Computed values

1. barium molybdenum tungsten oxide Ba3MoWO9 (space group R3c): HSE06 hybrid DFT formation energy referenced to the R-3c phases of Ba3W2O9 and Ba3Mo2O9 -1.272 meV/atom